* low-density a-InGaZnO<sub>4</sub> (ρ = 4.75 g/cm³), Ga atom (bonded to 4 O at 1.77 to 1.89 Å), defect-free, melt-quenched sample 3: HSE06 on r²SCAN geometries (remark: such values missed their lab check; a learned potential made the glass) ⁷¹Ga QCC (C_Q) -23.5 MHz
* a-SiO<sub>2</sub> with an OH site density of 4.1 sites/nm², reaction [C6H4N3]* + HfCl4 → Cl* + [C6H4N3]HfCl3 at a full inhibitor layer of benzotriazole (bound by benzotriazole + OH* → C6H4N3* + H2O; 2.1 per nm²), 1.45 nm² surface unit cell, gas-phase pressure of 10 Pa: transition-state theory on optB88-vdW//r²SCAN+rVV10 (remark: not checked against measurements; an unconfirmed saddle; one patch of a glass that a learned potential made; the slab has a lower form; with estimated vibrations) common logarithm of the net per-site reaction rate in s⁻¹ at 150 °C, competition from other reactions ignored -5.5, common logarithm of the net per-site reaction rate in s⁻¹ at 250 °C, competition from other reactions ignored -3.7, common logarithm of the net per-site reaction rate in s⁻¹ at 350 °C, competition from other reactions ignored -3.1